Computed values

| formula | symmetry | theory | remark | result |
|---|---|---|---|---|
| cubic AuBaGa | P2₁3, no. 198 | r2SCAN + SOC | The undoped crystal's own electrons and holes change the coefficient by 10 μV/K or more up to 10²¹ per cm³ at 300 K, up to 10²¹ at 600 K and up to 10²¹ at 900 K, and the second set's often at heavier doping and lower temperature too. Those values hang on the overlap, and on giving electrons and holes the same relaxation time. r2SCAN can close a real gap. HSE06 gives these bands no gap | thermoelectric power of the undoped crystal at 300 K 13 μV/K; thermoelectric power of the undoped crystal at 600 K 24 μV/K; thermoelectric power of the undoped crystal at 900 K 32 μV/K |
| monoclinic Ba₂Bi₂O₂S₃ | C2/m, no. 12 | HSE06 + SOC | - | thermoelectric power of the undoped crystal at 900 K -27 μV/K |
| cubic IrPTe | P2₁3, no. 198 | r2SCAN + SOC | The undoped crystal's own electrons and holes change the coefficient by 10 μV/K or more up to 10¹⁸ per cm³ at 900 K, and the second set's often at heavier doping and lower temperature too. Those values hang on the gap, and on giving electrons and holes the same relaxation time. r2SCAN usually makes a gap too narrow. HSE06 gives these bands a gap of 1.45 eV | thermoelectric power of the undoped crystal at 600 K 308 μV/K; thermoelectric power of the undoped crystal at 900 K 172 μV/K |
| orthorhombic AgInS₄Te | Imma, no. 74 | r2SCAN + SOC | The undoped crystal's own electrons and holes change the coefficient by 10 μV/K or more up to 10¹⁸ per cm³ at 600 K and up to 10¹⁹ at 900 K, and the second set's often at heavier doping and lower temperature too. Those values, of which some even have their sign reversed, hang on the gap, and on giving electrons and holes the same relaxation time. r2SCAN usually makes a gap too narrow. HSE06 gives these bands a gap of 1.16 eV | thermoelectric power of the undoped crystal at 600 K -480 μV/K; thermoelectric power of the undoped crystal at 900 K -334 μV/K |